Computed values

We ran PBEsol on HSE06 geometries on the beryllium–vacancy pair in diamond (carbon) (charge -1, spin 1/2, about Cs symmetry, nucleus: C with 3 C at 1.51 to 1.53 Å, 2.69 Å from the atom with the most spin, mean of 2 alike) and found that its ¹³C Fermi contact term a is 50.9 MHz, its dipolar ¹³C hyperfine coupling constant T (A∥ = a$_{iso}$ + 2T) is 10.0 MHz and its Voronoi spin population of the atom is 0.091 electrons.